PbHgTe2 (P4/mmm) by MACE-MPA-0 (machine-learned potential) -> Hill shear modulus 13.62 GPa, isotropic Young's modulus in the Voigt–Reuss–Hill (VRH) scheme 36.15 GPa, elastic stiffness c11 55.11 GPa, elastic stiffness c12 32.84 GPa, elastic stiffness c13 20.59 GPa, elastic stiffness c33 55.74 GPa